DFT results

We ran r2SCAN on LiMgHg2 in Fm-3m, no. 225 and found that its r2SCAN electron-phonon resistivity at room temperature in the lowest-resistivity direction is 9.20 μΩ-cm, its resistivity ratio of the least conductive to the most conductive direction at the r2SCAN level is 1, its ρph(77 K) from Ziman's formula with r2SCAN is 2.00 μΩ-cm, its r2SCAN phonon-limited TCR at room temperature is 0.35 % per K, its electron momentum relaxation time at room temperature (Drude model) is 7.2 fs and its plasma energy ħω_p (r2SCAN) is 8.61 eV.
When HfZr6Sn3B8 in P-6m2, no. 187 is calculated with r2SCAN, the r2SCAN electron-phonon resistivity at room temperature in the lowest-resistivity direction is 8.70 μΩ-cm, the resistivity ratio of the least conductive to the most conductive direction at the r2SCAN level is 1.89, the ρph(77 K) from Ziman's formula with r2SCAN is 1.19 μΩ-cm, the r2SCAN phonon-limited TCR at room temperature is 0.411 % per K, the r2SCAN Drude scattering time τ at room temperature is 24.2 fs and the plasma energy ħω_p (r2SCAN) is 4.43 eV.
When Hf2TlC in P63/mmc, no. 194 is calculated with r2SCAN, the r2SCAN electron-phonon resistivity at room temperature in the lowest-resistivity direction is 8.75 μΩ-cm, the resistivity ratio of the least conductive to the most conductive direction at the r2SCAN level is 6.28, the ρph(77 K) from Ziman's formula with r2SCAN is 1.97 μΩ-cm, the r2SCAN phonon-limited TCR at room temperature is 0.383 % per K, the r2SCAN Drude scattering time τ at room temperature is 23.0 fs and the plasma energy ħω_p (r2SCAN) is 4.18 eV.
When Pa3HfCo4Sn4 in P-43m, no. 215 is calculated with r2SCAN, the r2SCAN electron-phonon resistivity at room temperature in the lowest-resistivity direction is 106.83 μΩ-cm, the resistivity ratio of the least conductive to the most conductive direction at the r2SCAN level is 1, the ρph(77 K) from Ziman's formula with r2SCAN is 20.15 μΩ-cm, the r2SCAN phonon-limited TCR at room temperature is 0.35 % per K, the r2SCAN Drude scattering time τ at room temperature is 10.6 fs and the plasma energy ħω_p (r2SCAN) is 2.08 eV.
When ScCu2Al in Fm-3m, no. 225 is calculated with r2SCAN, the r2SCAN electron-phonon resistivity at room temperature in the lowest-resistivity direction is 13.55 μΩ-cm, the resistivity ratio of the least conductive to the most conductive direction at the r2SCAN level is 1, the ρph(77 K) from Ziman's formula with r2SCAN is 2.18 μΩ-cm, the r2SCAN phonon-limited TCR at room temperature is 0.366 % per K, the r2SCAN Drude scattering time τ at room temperature is 13.6 fs and the plasma energy ħω_p (r2SCAN) is 5.16 eV.
We ran r2SCAN on NiAlSi in F-43m, no. 216 and found that its r2SCAN electron-phonon resistivity at room temperature in the lowest-resistivity direction is 6.72 μΩ-cm, its resistivity ratio of the least conductive to the most conductive direction at the r2SCAN level is 1, its ρph(77 K) from Ziman's formula with r2SCAN is 0.57 μΩ-cm, its r2SCAN phonon-limited TCR at room temperature is 0.41 % per K, its r2SCAN Drude scattering time τ at room temperature is 13.4 fs and its plasma energy ħω_p (r2SCAN) is 7.36 eV.
We ran r2SCAN on NaRe2O6 in Fm-3m, no. 225 and found that its r2SCAN electron-phonon resistivity at room temperature in the lowest-resistivity direction is 5.12 μΩ-cm, its resistivity ratio of the least conductive to the most conductive direction at the r2SCAN level is 1, its phonon-limited electrical resistivity at 77 K from the Ziman formula is 0.36 μΩ-cm, its r2SCAN phonon-limited TCR at room temperature is 0.524 % per K, its r2SCAN Drude scattering time τ at room temperature is 25.7 fs and its plasma energy ħω_p (r2SCAN) is 6.10 eV.
We ran r2SCAN on LiTi3Al4 in P4/mmm, no. 123 and found that its r2SCAN electron-phonon resistivity at room temperature in the lowest-resistivity direction is 18.12 μΩ-cm, its resistivity ratio of the least conductive to the most conductive direction at the r2SCAN level is 1.94, its ρph(77 K) from Ziman's formula with r2SCAN is 2.34 μΩ-cm, its r2SCAN phonon-limited TCR at room temperature is 0.392 % per K, its r2SCAN Drude scattering time τ at room temperature is 11.7 fs and its plasma energy ħω_p (r2SCAN) is 4.39 eV.
We ran r2SCAN on Li2RhAl in F-43m and found that its r2SCAN electron-phonon resistivity at room temperature in the lowest-resistivity direction is 7.49 μΩ-cm, its resistivity ratio of the least conductive to the most conductive direction at the r2SCAN level is 1, its ρph(77 K) from Ziman's formula with r2SCAN is 1.03 μΩ-cm, its r2SCAN phonon-limited TCR at room temperature is 0.39 % per K, its r2SCAN Drude scattering time τ at room temperature is 14.5 fs and its plasma energy ħω_p (r2SCAN) is 6.72 eV.
When NbSiAs in P4/nmm, no. 129 is calculated with r2SCAN, the r2SCAN electron-phonon resistivity at room temperature in the lowest-resistivity direction is 37.26 μΩ-cm, the resistivity ratio of the least conductive to the most conductive direction at the r2SCAN level is 1.38, the phonon-limited electrical resistivity at 77 K from the Ziman formula is 5.26 μΩ-cm, the r2SCAN phonon-limited TCR at room temperature is 0.38 % per K, the r2SCAN Drude scattering time τ at room temperature is 26.0 fs and the plasma energy ħω_p (r2SCAN) is 2.14 eV.
We ran r2SCAN on LiYIn2 in Cmcm and found that its r2SCAN electron-phonon resistivity at room temperature in the lowest-resistivity direction is 20.29 μΩ-cm, its resistivity ratio of the least conductive to the most conductive direction at the r2SCAN level is 1.56, its ρph(77 K) from Ziman's formula with r2SCAN is 4.58 μΩ-cm, its r2SCAN phonon-limited TCR at room temperature is 0.353 % per K, its r2SCAN Drude scattering time τ at room temperature is 13.5 fs and its plasma energy ħω_p (r2SCAN) is 3.82 eV.
When CsK2 in P63/mmc, no. 194 is calculated with r2SCAN, the r2SCAN electron-phonon resistivity at room temperature in the lowest-resistivity direction is 9.01 μΩ-cm, the resistivity ratio of the least conductive to the most conductive direction at the r2SCAN level is 1.48, the ρph(77 K) from Ziman's formula with r2SCAN is 2.46 μΩ-cm, the r2SCAN phonon-limited TCR at room temperature is 0.336 % per K, the r2SCAN Drude scattering time τ at room temperature is 39.0 fs and the plasma energy ħω_p (r2SCAN) is 3.52 eV.
When CaIr2Si2 in I4/mmm, no. 139 is calculated with r2SCAN, the r2SCAN electron-phonon resistivity at room temperature in the lowest-resistivity direction is 8.82 μΩ-cm, the resistivity ratio of the least conductive to the most conductive direction at the r2SCAN level is 1.5, the ρph(77 K) from Ziman's formula with r2SCAN is 1.38 μΩ-cm, the r2SCAN phonon-limited TCR at room temperature is 0.40 % per K, the r2SCAN Drude scattering time τ at room temperature is 20.7 fs and the plasma energy ħω_p (r2SCAN) is 4.56 eV.
We ran r2SCAN on HfBeSi in P63/mmc, no. 194 and found that its r2SCAN electron-phonon resistivity at room temperature in the lowest-resistivity direction is 12.52 μΩ-cm, its resistivity ratio of the least conductive to the most conductive direction at the r2SCAN level is 1.07, its ρph(77 K) from Ziman's formula with r2SCAN is 1.48 μΩ-cm, its r2SCAN phonon-limited TCR at room temperature is 0.42 % per K, its r2SCAN Drude scattering time τ at room temperature is 47.4 fs and its plasma energy ħω_p (r2SCAN) is 2.81 eV.
We ran r2SCAN on L12 YPd3 and found that its r2SCAN electron-phonon resistivity at room temperature in the lowest-resistivity direction is 6.79 μΩ-cm, its resistivity ratio of the least conductive to the most conductive direction at the r2SCAN level is 1, its ρph(77 K) from Ziman's formula with r2SCAN is 1.19 μΩ-cm, its r2SCAN phonon-limited TCR at room temperature is 0.35 % per K, its electron momentum relaxation time at room temperature (Drude model) is 32.3 fs and its plasma energy ħω_p (r2SCAN) is 4.72 eV.
When Sr2RhH2 in I4/mmm is calculated with r2SCAN, the r2SCAN electron-phonon resistivity at room temperature in the lowest-resistivity direction is 21.82 μΩ-cm, the resistivity ratio of the least conductive to the most conductive direction at the r2SCAN level is 4.34, the ρph(77 K) from Ziman's formula with r2SCAN is 5.89 μΩ-cm, the r2SCAN phonon-limited TCR at room temperature is 0.372 % per K, the r2SCAN Drude scattering time τ at room temperature is 19.0 fs and the plasma energy ħω_p (r2SCAN) is 2.96 eV.
We ran r2SCAN on Hf4InC2S in P-6m2, no. 187 and found that its r2SCAN electron-phonon resistivity at room temperature in the lowest-resistivity direction is 12.80 μΩ-cm, its resistivity ratio of the least conductive to the most conductive direction at the r2SCAN level is 2.85, its ρph(77 K) from Ziman's formula with r2SCAN is 2.34 μΩ-cm, its r2SCAN phonon-limited TCR at room temperature is 0.39 % per K, its r2SCAN Drude scattering time τ at room temperature is 29.5 fs and its plasma energy ħω_p (r2SCAN) is 3.19 eV.
We ran r2SCAN on Pt2Be2Si in P3m1 and found that its r2SCAN electron-phonon resistivity at room temperature in the lowest-resistivity direction is 14.09 μΩ-cm, its resistivity ratio of the least conductive to the most conductive direction at the r2SCAN level is 1.41, its ρph(77 K) from Ziman's formula with r2SCAN is 2.67 μΩ-cm, its temperature coefficient of resistivity (TCR) due to electron-phonon scattering at room temperature is 0.38 % per K, its r2SCAN Drude scattering time τ at room temperature is 6.9 fs and its plasma energy ħω_p (r2SCAN) is 6.73 eV.
We ran r2SCAN on AcPt2Be2C in I4/mmm, no. 139 and found that its r2SCAN electron-phonon resistivity at room temperature in the lowest-resistivity direction is 6.19 μΩ-cm, its resistivity ratio of the least conductive to the most conductive direction at the r2SCAN level is 8.41, its ρph(77 K) from Ziman's formula with r2SCAN is 1.40 μΩ-cm, its r2SCAN phonon-limited TCR at room temperature is 0.401 % per K, its r2SCAN Drude scattering time τ at room temperature is 21.9 fs and its plasma energy ħω_p (r2SCAN) is 5.05 eV.
We ran r2SCAN on LuRu2P2 in I4/mmm and found that its r2SCAN electron-phonon resistivity at room temperature in the lowest-resistivity direction is 12.12 μΩ-cm, its resistivity ratio of the least conductive to the most conductive direction at the r2SCAN level is 2.23, its ρph(77 K) from Ziman's formula with r2SCAN is 2.60 μΩ-cm, its r2SCAN phonon-limited TCR at room temperature is 0.39 % per K, its electron momentum relaxation time at room temperature (Drude model) is 13.2 fs and its plasma energy ħω_p (r2SCAN) is 4.40 eV.
We ran r2SCAN on ZrAuGa in P-6m2, no. 187 and found that its r2SCAN electron-phonon resistivity at room temperature in the lowest-resistivity direction is 45.05 μΩ-cm, its resistivity ratio of the least conductive to the most conductive direction at the r2SCAN level is 2.11, its ρph(77 K) from Ziman's formula with r2SCAN is 10.02 μΩ-cm, its r2SCAN phonon-limited TCR at room temperature is 0.352 % per K, its r2SCAN Drude scattering time τ at room temperature is 17.6 fs and its plasma energy ħω_p (r2SCAN) is 2.25 eV.
When LaRu2GeSi in I4mm, no. 107 is calculated with r2SCAN, the r2SCAN electron-phonon resistivity at room temperature in the lowest-resistivity direction is 10.79 μΩ-cm, the resistivity ratio of the least conductive to the most conductive direction at the r2SCAN level is 2.55, the ρph(77 K) from Ziman's formula with r2SCAN is 2.83 μΩ-cm, the r2SCAN phonon-limited TCR at room temperature is 0.37 % per K, the electron momentum relaxation time at room temperature (Drude model) is 16.2 fs and the plasma energy ħω_p (r2SCAN) is 4.08 eV.
When Zr6CoSn2 in P-62m is calculated with r2SCAN, the r2SCAN electron-phonon resistivity at room temperature in the lowest-resistivity direction is 29.30 μΩ-cm.
We ran r2SCAN on NaCa3N in P3m1 and found that its r2SCAN electron-phonon resistivity at room temperature in the lowest-resistivity direction is 6.22 μΩ-cm, its resistivity ratio of the least conductive to the most conductive direction at the r2SCAN level is 40.68, its ρph(77 K) from Ziman's formula with r2SCAN is 1.44 μΩ-cm, its r2SCAN phonon-limited TCR at room temperature is 0.37 % per K, its r2SCAN Drude scattering time τ at room temperature is 53.1 fs and its plasma energy ħω_p (r2SCAN) is 3.16 eV.